Compound & System & Method & Remark & Activation energy for molecular desorption from the Arrhenius equation at 250 °C [eV] & log10(k$_{des}$/s⁻¹) for molecular desorption at 150 °C & log10(k$_{des}$/s⁻¹) for molecular desorption at 250 °C & log10(k$_{des}$/s⁻¹) for molecular desorption at 350 °C & log10(k$_{des}$/s⁻¹) for molecular desorption at 450 °C \\
\hline
disordered RuO$_{2}$ on Ru(0001) with an OH density of 3.8 nm⁻² (ruthenium native-oxide model) & 3-hexyne adsorbed, 1.57 nm² of surface per supercell & transition-state theory on rev-vdW-DF2//r2SCAN+rVV10 & not checked against measurements; its electronic state is in doubt; one patch of a glass that a learned potential made & 0.92 & 8.0 & 10.1 & 11.5 & 12.5 \\